Calculated properties

## orthorhombic Nb₁₂InSb₃ (space group Pmmm)
DFT-r2SCAN results
colour parameter L*: 80
CIE a*: 0.00
CIE b*: 0.00
CIELAB chroma C*: 0.00

## tetragonal RuRh₃In₄ (space group P4/mmm)
DFT-r2SCAN results
colour parameter L*: 75
CIE a*: 1
CIE b*: 1
CIELAB chroma C*: 1

## rhombohedral Ni₃Ga₂Al₂ (space group R3̄m)
DFT-r2SCAN results
colour parameter L*: 72
CIE a*: 6
CIE b*: 5
CIELAB chroma C*: 8

## Rh3Ir2Pt4 (space group C2/m)
DFT-r2SCAN results
colour parameter L*: 91
CIE a*: -1
CIE b*: 3
CIELAB chroma C*: 3

## monoclinic Au₄Zn₅ (space group C2/m)
DFT-r2SCAN results
colour parameter L*: 90
CIE a*: -1
CIE b*: 5
CIELAB chroma C*: 5

## orthorhombic Sr₃SnGe₃ (space group Cmcm)
DFT-r2SCAN results
colour parameter L*: 75
CIE a*: -1
CIE b*: -1
CIELAB chroma C*: 2

## SrRh2B2 (space group Fddd)
DFT-r2SCAN results
colour parameter L*: 75
CIE a*: -2
CIE b*: 2
CIELAB chroma C*: 3

## tetragonal ScTa₂Pt₉ (space group P4/mmm)
DFT-r2SCAN results
colour parameter L*: 80
CIE a*: -1
CIE b*: -2
CIELAB chroma C*: 2

## RhTi2Se6 (space group C2/m)
r²SCAN+rVV10 results
colour parameter L*: 70
CIE a*: -2
CIE b*: 2
CIELAB chroma C*: 3

## cubic BaCaB₁₂ (space group Fm3̄m)
DFT-r2SCAN results
colour parameter L*: 64
CIE a*: -3
CIE b*: 0.00
CIELAB chroma C*: 3

## orthorhombic Mn₃Fe (space group Cmmm)
DFT-r2SCAN results
colour parameter L*: 82
CIE a*: -2
CIE b*: 1
CIELAB chroma C*: 2

## trigonal La₂Pt₄InSn (space group P3̄m1)
DFT-r2SCAN results
colour parameter L*: 71
CIE a*: 10
CIE b*: 1
CIELAB chroma C*: 10

## tetragonal BaNiAuSn₂ (space group P4/nmm)
DFT-r2SCAN results
colour parameter L*: 77
CIE a*: 2
CIE b*: 15
CIELAB chroma C*: 15

## orthorhombic Cu₆Au₅In (space group Cmmm)
DFT-r2SCAN results
colour parameter L*: 85
CIE a*: 6
CIE b*: 15
CIELAB chroma C*: 16

## YMg3Cu8 (space group R3m)
DFT-r2SCAN results
colour parameter L*: 86
CIE a*: 0.00
CIE b*: 13
CIELAB chroma C*: 13

## cubic LaPd₄Si₁₂ (space group Im3̄)
DFT-r2SCAN results
colour parameter L*: 78
CIE a*: 2
CIE b*: -3
CIELAB chroma C*: 4

## monoclinic Sc₆BS₅ (space group C2/m)
DFT-r2SCAN results
colour parameter L*: 61
CIE a*: 3
CIE b*: 4
CIELAB chroma C*: 4

## rhombohedral La₃ScIr₈ (space group R3m)
DFT-r2SCAN results
colour parameter L*: 84
CIE a*: 3
CIE b*: 2
CIELAB chroma C*: 4

## hexagonal Cu₆AuSn (space group P6̄m2)
DFT-r2SCAN results
colour parameter L*: 86
CIE a*: 4
CIE b*: 10
CIELAB chroma C*: 11

## orthorhombic NbVMo₆ (space group Amm2)
DFT-r2SCAN results
colour parameter L*: 82
CIE a*: -1
CIE b*: 1
CIELAB chroma C*: 2

## tetragonal CaRuSi₃ (space group I4mm)
DFT-r2SCAN results
colour parameter L*: 81
CIE a*: 1
CIE b*: 8
CIELAB chroma C*: 8

## In7Bi (space group Fm-3m)
DFT-r2SCAN results
colour parameter L*: 94
CIE a*: -1
CIE b*: 1
CIELAB chroma C*: 1

## tetragonal AsTe (space group I4/mmm)
r²SCAN+rVV10 results
colour parameter L*: 90
CIE a*: 2
CIE b*: 1
CIELAB chroma C*: 3

## orthorhombic ZrAl₃ (space group Pmmn)
DFT-r2SCAN results
colour parameter L*: 78
CIE a*: -1
CIE b*: -3
CIELAB chroma C*: 3

## Y2Pd4CuAs3 (space group P-4m2)
DFT-r2SCAN results
colour parameter L*: 74
CIE a*: 2
CIE b*: 3
CIELAB chroma C*: 4

## TlAgI3 (space group P21/m)
r²SCAN+rVV10 results
colour parameter L*: 42
CIE a*: 21
CIE b*: -4
CIELAB chroma C*: 22

## Ca6MgNi (space group R-3m)
DFT-r2SCAN results
colour parameter L*: 87
CIE a*: 2
CIE b*: 6
CIELAB chroma C*: 6

## RhPdZn2 (space group P4/mmm)
DFT-r2SCAN results
colour parameter L*: 80
CIE a*: -1
CIE b*: 7
CIELAB chroma C*: 7

## cubic MgTaMn₄ (space group F4̄3m)
DFT-r2SCAN results
colour parameter L*: 83
CIE a*: 0.00
CIE b*: 5
CIELAB chroma C*: 5

## rhombohedral Mg₂Ti₂Pt₃ (space group R3m)
DFT-r2SCAN results
colour parameter L*: 78
CIE a*: 2
CIE b*: 10
CIELAB chroma C*: 11

## monoclinic Ag₅BrCl₅ (space group C2/m)
DFT-r2SCAN results
colour parameter L*: 32
CIE a*: -4
CIE b*: -9
CIELAB chroma C*: 10

## BiInTaO6 (space group P42nm)
DFT-r2SCAN results
colour parameter L*: 53
CIE a*: -6
CIE b*: 17
CIELAB chroma C*: 18